Simulation summary

LiS (F-43m) by r²SCAN -> density 1.613 g/cc, mean nearest-neighbor separation 2.354 angstrom, length of lattice vector a 5.436 angstrom, minimum nearest-neighbour distance for Li 2.354 angstrom
Al2Au5Ca2 (P4/mmm) by r²SCAN -> density 10.18 g/cc, mean nearest-neighbor separation 2.719 angstrom, length of lattice vector a 4.591 angstrom, unit-cell parameter c 8.658 angstrom, mean first-shell distance at the Au site 2.879 angstrom
thortveitite-type Mn2As2O7, ferromagnetic by optPBE-vdW (remark: doubtful: it includes the strain energy of another functional's geometry) -> heat of formation -1.43 eV/atom
ordered Zr0.8Ti0.2Se (C2/m) by r²SCAN -> mean first-shell distance at the Se site 2.720 angstrom
LaCuOS (P4/nmm), on the lattice of LaCuOSe by HSE06 -> electron effective mass m* 0.34 mₑ
Pd18Ta2InCd3 (I4mm) by r²SCAN -> volume per atom 15.7 Å³/atom
La2Fe2O3S2 (I4/mmm), spins ferromagnetic by r²SCAN -> magnetic moment per atom 0.89 μ_B/atom
WMoHfN3 (Imm2), 5 GPa by r²SCAN -> longest N–neighbour distance in the first coordination sphere 2.119 angstrom, relative change in volume ΔV/V0 -1.748 %
GeSiO3 (P2/c), constrained to the SnSiO3 lattice by r²SCAN -> calculated bandgap energy 3.80 eV
NdOI (P4/nmm) by r²SCAN+D3(BJ) -> heat of formation -3.12 eV/atom
Sn2NiCu4Ag (Pm) by SevenNet-0 (machine-learned potential) (remark: without LO-TO splitting) -> highest optical phonon frequency at Γ 211 cm-1
C5H4N2O3S2 (P-1), 1.5 GPa by PET-MAD-S 1.6+D3(BJ) (machine-learned potential) (remark: doubtful: it relaxed to a cell whose proportions differ from the given one's by over 8%) -> wavenumber of the lowest-lying optical phonon at the Brillouin zone centre (negative if imaginary) 72.47 cm-1
Zr3HfPb4S12 (Pm) by HSE06 -> density 5.604 g/cc, mean nearest-neighbor separation 2.570 angstrom, length of lattice vector a 9.269 angstrom, unit-cell edge length b 3.777 angstrom, unit-cell parameter c 14.10 angstrom, ∠(a, c) of the conventional cell 90.09 deg
Ta2BaS6 (C2/m) by HSE06 -> shortest bond length from Ta to its first coordination sphere 2.255 angstrom, longest Ta–neighbour distance in the first coordination sphere 2.686 angstrom
TiMoSeTe3 (P-6m2) by LDA (remark: doubtful: it includes the strain energy of another functional's geometry) -> heat of formation -0.53 eV/atom
AlTi2N MAX phase by vdW-DF3-opt1 -> calculated bandgap energy 0.00 eV [observed: band gap = 0 eV (MAX phase, a metal, no gap)]